H2 adsorbed on β-Si3N4(0001) with 6.0 OH and 6.0 NH per nm², carrying the product of O-H* + RuCp2 → O-Ru(C5H5)* + CpH (1.50 nm² cell, gas at 10 Pa) was studied in transition-state theory on optB88-vdW//r²SCAN+rVV10 (remark: not checked against measurements; the slab has a lower form), where its lg θeq for molecular adsorption at 250 °C, with no reactions considered equals -6.7.
Within transition-state theory on optB88-vdW//r²SCAN+rVV10, the reaction [C5H7O2]* + Ru(cymene)(chd) → [C5H7O2]Ru(cymene)* + chd (Ru(cymene)(chd) = (1,3-cyclohexadiene)(p-cymene)ruthenium) at a full inhibitor layer of acetylacetone (enol) (bound by Hacac → C5H7O2* + ½ H2; 3.4 per nm²), less one molecule per cell, on bare TiN(100) surface (1.78 nm² slab cell, gas phase at 10 Pa) (remark: not checked against measurements; a higher saddle may lie on the way; a spectator ligand has slipped on or left its metal; from a constrained structure, not a true saddle; its electronic state is in doubt; with estimated vibrations) is found to have a log10 of the net rate per site in s⁻¹ at 150 °C, for this reaction in the absence of competing ones of -26.1, a log10 of the net rate per site in s⁻¹ at 250 °C, for this reaction in the absence of competing ones of -21.6 and a log10 of the net rate per site in s⁻¹ at 350 °C, for this reaction in the absence of competing ones of -18.5.
Within transition-state theory on rev-vdW-DF2//r²SCAN+rVV10, the reaction F* + HfCl4 → Cl* + HfFCl3 at a full inhibitor layer of (dimethylamino)trimethylsilane (bound by SiMe3(NMe2) → SiMe3(NMe2)*; 0.9 per nm²) on a-Al2O3 with 7.2 F/nm² (1.11 nm² slab cell, gas phase at 10 Pa) (remark: not checked against measurements; from a constrained structure, not a true saddle; one patch of a glass that a learned potential made; the slab has a lower form; with estimated vibrations) is found to have a log10 of the net rate per site in s⁻¹ at 150 °C, for this reaction in the absence of competing ones of 3.8, a log10 of the net rate per site in s⁻¹ at 250 °C, for this reaction in the absence of competing ones of 3.2 and a log10 of the net rate per site in s⁻¹ at 350 °C, for this reaction in the absence of competing ones of 2.7.
The reaction [C2H5O]* + MoCl5 → Cl* + [C2H5O]MoCl4 at a full inhibitor layer of ethanol (bound by EtOH + OH* → C2H5O* + H2O; 4.5 per nm²) on hydroxylated m-ZrO2(-111) slab carrying 4.5 bridging OH per nm² (1.33 nm² slab cell, gas phase at 10 Pa) was studied in transition-state theory on rev-vdW-DF2//r²SCAN+rVV10 (remark: not checked against measurements; from a constrained structure, not a true saddle; in the adsorbed product the ligand only bridges to the surface; the top may be a constrained point on the way into the layer; with estimated vibrations), where its log10 of the net rate per site in s⁻¹ at 250 °C, for this reaction in the absence of competing ones equals 1.2, its log10 of the net rate per site in s⁻¹ at 400 °C, for this reaction in the absence of competing ones equals 0.8 and its log10 of the net rate per site in s⁻¹ at 550 °C, for this reaction in the absence of competing ones equals 0.5.
Within transition-state theory on r²SCAN+rVV10, H2 adsorbed on wurtzite CoO(0001) with 5.7 bridging OH per nm² (a model of cobalt's native oxide), carrying the product of Ru(tmm)(CO)3 → C7H5O3Ru* + H* (by C-H scission, and then H2O leaves to the gas, taking the surface's OH with it) (1.40 nm² cell) (remark: not checked against measurements; the precursor's own reaction is doubtful) is found to have an Arrhenius Ea for molecular desorption at 250 °C of 0.20 eV, a log10(A_des / s⁻¹) for molecular desorption at 250 °C of 13.1, a log10 of the molecular desorption rate constant in s⁻¹ at 150 °C of 10.7, a log10 of the molecular desorption rate constant in s⁻¹ at 250 °C of 11.2, a log10 of the molecular desorption rate constant in s⁻¹ at 350 °C of 11.5 and a log10 of the molecular desorption rate constant in s⁻¹ at 450 °C of 11.7.
Within r²SCAN+rVV10, the reaction Ru(EtCp)2 → Ru(EtCp)* + EtCp* (Ru(EtCp)2 = bis(ethylcyclopentadienyl)ruthenium) at a full inhibitor layer of butanethiol (bound by BuSH → C4H9S* + H*; 4.4 per nm²) on adsorbate-free (010) face of NiSi (Miller indices referred to the Pnma cell with b shortest) (in-plane cell area 1.13 nm²) (remark: not checked against measurements; a structure isn't fully relaxed; a surface atom is drawn up, over an unknown barrier; from a constrained structure, not a true saddle; other bonds change too; the inhibitors move aside, over an unknown barrier; the slab has a lower form) is found to have an ETS relative to the separated reactants of 5.74 eV, a surface reaction barrier starting from the adsorbed state of 6.56 eV and an ETS(inhibited) − ETS(uninhibited), each at its best site of 7.62 eV.
The reaction Hf(NO3)4 → Hf(NO3)3* + NO3* at a full inhibitor layer of acetic acid (bound by AcOH + OH* → C2H3O2* + H2O; 6.7 per nm²), less one molecule per cell, on a-HfO2 slab with 6.7 surface OH per nm² (in-plane cell area 1.19 nm²) was studied in ωB97M-V//r²SCAN+rVV10 (remark: not checked against measurements; one patch of a glass that a learned potential made), where its E(adsorbed products) − E(separated reactants) equals -1.00 eV.
The reaction MoOCl3* + H2 → MoHOCl2* + HCl on amorphous TiO2 surface of 4.1 OH/nm² carrying the O-MoOCl3* product of the MoOCl4 step O-H* + MoOCl4 → O-MoOCl3* + HCl (1.46 nm² slab cell, gas phase at 10 Pa) was studied in transition-state theory on ωB97M-V//r²SCAN+rVV10 (remark: not checked against measurements; an unconfirmed saddle; one patch of a glass that a learned potential made; with estimated vibrations), where its log10 of the net rate per site in s⁻¹ at 150 °C, for this reaction in the absence of competing ones equals -6.7, its log10 of the net rate per site in s⁻¹ at 250 °C, for this reaction in the absence of competing ones equals -4.7, its log10 of the net rate per site in s⁻¹ at 350 °C, for this reaction in the absence of competing ones equals -3.3 and its log10 of the net rate per site in s⁻¹ at 450 °C, for this reaction in the absence of competing ones equals -2.2.
The reaction [C6H6N]* + Ru(EtCp)2 → EtCp* + [C6H6N]Ru(EtCp) (Ru(EtCp)2 = bis(ethylcyclopentadienyl)ruthenium) at a full inhibitor layer of aniline (bound by aniline → C6H6N* + ½ H2; 4.3 per nm²) on bare NiAl(110) surface (0.92 nm² slab cell, gas phase at 10 Pa) was studied in transition-state theory on rev-vdW-DF2//r²SCAN+rVV10 (remark: not checked against measurements; a structure isn't fully relaxed; a surface atom is drawn up, over an unknown barrier; from a constrained structure, not a true saddle; with estimated vibrations), where its log10 of the rate constant from the adsorbed state in s⁻¹ at 250 °C equals -35.8.
Within HSE06-D3(BJ)//r²SCAN+rVV10, the reaction [C6H6N]* + Hf(NMe2)4 → NMe2* + [C6H6N]Hf(NMe2)3 (Hf(NMe2)4 = tetrakis(dimethylamido)hafnium) at a full inhibitor layer of aniline (bound by aniline + OH* → C6H6N* + H2O; 4.9 per nm²), less one molecule per cell, on hydroxyl-covered wurtzite ZnO(0001) (bridging OH coverage 5.6 nm⁻²) (in-plane cell area 1.44 nm²) (remark: not checked against measurements; a surface atom is drawn up, over an unknown barrier; other bonds change too; the polar slab has an unscreened field) is found to have a reaction energy including product desorption, relative to the separated reactants of 3.22 eV.
Within r²SCAN+rVV10, tetrakis(ethylmethylamido)hafnium adsorbed on α-cristobalite SiO2(101) surface with 4.9 Cl atoms per nm² (in-plane cell area 1.63 nm²) is found to have a dipole moment change per cell upon adsorption (positive end outward = positive) of 0.00 e Å, an adsorption-energy ZPE correction of 0.03 eV and a harmonic ΔS of adsorption at 250 °C and 1 bar of -219 J/(mol K).
Within transition-state theory on optB88-vdW//r²SCAN+rVV10, tricarbonyl(1,3-cyclohexadiene)ruthenium adsorbed on a full inhibitor layer of acetylacetone (enol) (bound by Hacac → C5H7O2* + ½ H2; 2.7 per nm²), less one molecule per cell, on bare Cu(111) (1.48 nm² cell) (remark: not checked against measurements; the inhibitors move aside, over an unknown barrier; with estimated vibrations) is found to have an Arrhenius Ea for molecular desorption at 250 °C of 1.06 eV, a log10 of the molecular desorption rate constant in s⁻¹ at 150 °C of 4.4, a log10 of the molecular desorption rate constant in s⁻¹ at 250 °C of 6.8 and a log10 of the molecular desorption rate constant in s⁻¹ at 350 °C of 8.5.
Within HSE06-D3(BJ)//r²SCAN+rVV10, the reaction Si-H* + MoO2Cl2 → Si-(MoO2Cl2·H)* on H-terminated Si0.5Ge0.5(100)-(2×1) (one H per dimer atom) (in-plane cell area 1.22 nm²) (remark: r2SCAN+rVV10 missed its lab check on barriers; one random arrangement of the alloy) is found to have a surface reaction barrier starting from the adsorbed state of 0.67 eV and an ETS relative to the separated reactants of 0.01 eV.
MoCl5 adsorbed on 2×1 reconstruction of Si(100) with one OH and one H coadsorbed on each dimer and OH at the same end of every dimer in a row (in-plane cell area 1.18 nm²) was studied in transition-state theory on r²SCAN+rVV10 (remark: not checked against measurements; a lower, reacted state exists; includes a surface proton's move), where its Arrhenius Ea for molecular desorption at 250 °C equals 1.64 eV, its log10(A_des / s⁻¹) for molecular desorption at 250 °C equals 19.2, its log10 of the molecular desorption rate constant in s⁻¹ at 150 °C equals -0.3, its log10 of the molecular desorption rate constant in s⁻¹ at 250 °C equals 3.4, its log10 of the molecular desorption rate constant in s⁻¹ at 350 °C equals 6.0 and its log10 of the molecular desorption rate constant in s⁻¹ at 450 °C equals 7.8.
The reaction RuO4 → RuO3* + O* at a full inhibitor layer of butanoic acid (bound by nPrCOOH → C4H7O2* + ½ H2; 6.3 per nm²) on Ru(0001) (clean surface) (in-plane cell area 1.57 nm²) was studied in optB88-vdW//r²SCAN+rVV10 (remark: not checked against measurements; from a constrained structure, not a true saddle; the inhibitors move aside, over an unknown barrier; the top may be a constrained point on the way into the layer), where its ETS relative to the separated reactants equals 1.72 eV and its ETS(inhibited) − ETS(uninhibited), each at its best site equals 6.28 eV.
The reaction MoCl5 → MoCl5* (between the inhibitors) at a full inhibitor layer of FC6H4NH2 (bound by FC6H4NH2 → C6H5NF* + ½ H2; 2.7 per nm²) on bare W(110) (1.48 nm² cell) was studied in optB88-vdW//r²SCAN+rVV10 (remark: not checked against measurements; the adsorbed precursor is ionized, so this holds only at about one per cell; the inhibitors move aside, over an unknown barrier; the top may be a constrained point on the way into the layer), where its surface reaction barrier starting from the adsorbed state equals 2.13 eV.
The reaction [C4H9S]* + Hf(NMe2)4 → NMe2* + [C4H9S]Hf(NMe2)3 (Hf(NMe2)4 = tetrakis(dimethylamido)hafnium) at a full inhibitor layer of butanethiol (bound by BuSH → C4H9S* + H*; 2.5 per nm²), less one molecule per cell, on bare TiC(100) surface (in-plane cell area 1.21 nm²) was studied in rev-vdW-DF2//r²SCAN+rVV10 (remark: not checked against measurements; crowded by its periodic images; from a constrained structure, not a true saddle), where its surface reaction barrier starting from the adsorbed state equals 1.42 eV.
Within r²SCAN+rVV10, bis(ethylcyclopentadienyl)ruthenium adsorbed on Co(0001), with a full layer of H in fcc hollows (0.84 nm² cell) (remark: crowded by its periodic images) is found to have a closest approach of the molecule's H to any surface Co atom of 2.81 Å and a net Bader charge on the adsorbed molecule of 0.03 e.
Within transition-state theory on r²SCAN+rVV10, the reaction MoCl5 → MoCl4* + Cl* at a full inhibitor layer of pyridine (bound by pyridine → C5H4N* + ½ H2; 5.2 per nm²), less one molecule per cell, on bare TaN(100) (cubic, distorted) (1.54 nm² slab cell, gas phase at 10 Pa) (remark: not checked against measurements; each molecule is taken to wait as the bound ion; from a constrained structure, not a true saddle; the adsorbed precursor is ionized, so this holds only at about one per cell; the ideal slab's distortion is peculiar to this cell; the top may be a constrained point on the way into the layer; with estimated vibrations) is found to have an Arrhenius Ea of the reaction from the adsorbed state at 400 °C of 0.23 eV, a log10 of the pre-exponential factor for the reaction from the adsorbed state in s⁻¹ at 400 °C of 12.2, a log10 of the rate constant from the adsorbed state in s⁻¹ at 400 °C of 10.4 and a log10 of forward reaction events per site per second at 400 °C, disregarding the reverse reaction of 4.1.
Within transition-state theory on r²SCAN+rVV10 (no better than guessing on published processes), the initial uptake of bis(cyclopentadienyl)ruthenium with no inhibitor on clean Co(0001) vs. amorphous SiO2 with 4.1 OH/nm² (precursor pressure at the surface 10 Pa) (remark: this method missed its lab check on sticking probabilities; first steps on ideal surfaces, not a film's selectivity; one patch of a glass that a learned potential made; the slab has a lower form; this approach missed its lab check on selectivity; uptake on Co(0001) may be too high) is found to have a base-10 logarithm of the uptake rate on Co(0001) relative to SiO2 at 150 °C of 18.2, a base-10 logarithm of the uptake rate on Co(0001) relative to SiO2 at 250 °C of 14.6 and a base-10 logarithm of the uptake rate on Co(0001) relative to SiO2 at 350 °C of 12.2.
The reaction MoOF3* + H2 → MoHOF2* + HF on disordered RuO2 layer on Ru(0001), with 3.8 OH per nm² (a model of ruthenium's native oxide), carrying the product of O-H* + MoOF4 → O-MoOF3* + HF (in-plane cell area 1.57 nm²) was studied in rev-vdW-DF2//r²SCAN+rVV10 (remark: not checked against measurements; its electronic state is in doubt; one patch of a glass that a learned potential made), where its surface reaction barrier starting from the adsorbed state equals 1.53 eV, its ETS relative to the separated reactants equals 1.45 eV, its E(adsorbed products) − E(separated reactants) equals 0.90 eV, its reaction energy including product desorption, relative to the separated reactants equals 1.11 eV and its byproduct desorption energy, E_des equals 0.21 eV.
The reaction O-H* + MoCl5 → O-MoCl4* + HCl on rutile SnO2(110) with 4.7 nm⁻² terminal OH and 4.7 nm⁻² bridging OH (in-plane cell area 1.29 nm²) was studied in HSE06-D3(BJ)//r²SCAN+rVV10 (remark: r2SCAN+rVV10 missed its lab check on barriers; other bonds change too; sensitive to the slab's thickness; the saddle may be that of another motion), where its ETS relative to the separated reactants equals -1.52 eV.
Within rev-vdW-DF2//r²SCAN+rVV10, the reaction [C6H13S]* + MoO2Cl2 → Cl* + [C6H13S]MoO2Cl* at a full inhibitor layer of hexanethiol (bound by HexSH → C6H13S* + ½ H2; 5.9 per nm²) on Mo(110) (clean surface) (in-plane cell area 1.54 nm²) (remark: not checked against measurements; other bonds change too; the top may be a constrained point on the way into the layer) is found to have an ETS relative to the separated reactants of 2.03 eV.